Computed values

Compound & Space group & Case & Method & Remark & Result \\
\hline
TiTaNi2AlSi3 & Pmm2 & - & LDA & - & density of states within about 0.4 eV of the Fermi level 0.574 states/eV per atom \\
TaCu2Al & P4mm & (110) surface, 9.9 Å film & r2SCAN+SOC & - & density of states within about 0.2 eV of the Fermi level 0.514 states/eV per atom \\
Pt$_2$AgGa & P4/mmm & neutral gallium vacancy defect, 32-atom supercell & PBEsol & - & density of states within about 0.4 eV of the Fermi level 0.290 states/eV per atom \\
BaSiSe3 & C2/m & Ga substituting for Si, 1 in 8 & PET-MAD-S 1.6 (machine-learned potential) & - & substitution energy 0.2 eV \\
TiCoSi & P-62m & substitutional bismuth on the cobalt site, site fraction 1/9 & LDA & doubtful: it includes the strain energy of another functional's geometry & substitution energy 3.9 eV \\
SrAg$_4$ & I4/mmm & - & r2SCAN+SOC & - & volume 23 Å³/atom \\
B2 PdAl & Pm-3m & - & SCAN & - & density of states within about 0.4 eV of the Fermi level 0.302 states/eV per atom \\
Ga2B2P3Sb & P1 & neutral P vacancy (site 2 of 6), 32-atom cell & r2SCAN & - & theoretical gap between filled and empty levels 0.000 eV \\